r2SCAN run on Sb substituting for Si at the coincidence interface of tetragonal MoSi2(110) with TiN(001), lowest-energy site, one solute atom per 1.06 nm², 6:12 surface unit cell match, twist angle 1.7°, TiN strain 2.7% and -3.8% (remark: an idealized interface, with no sites tried inside the TiN) finished: shortest Sb-Mo distance from the solute = 2.68 Å, shortest Sb-Si distance from the solute = 2.70 Å, shortest Sb-Ti distance from the solute = 2.72 Å, shortest Sb-N distance from the solute = 2.82 Å, Bader charge of the Sb solute = -0.19 e, Voronoi volume of the Sb solute = 15.7 Å³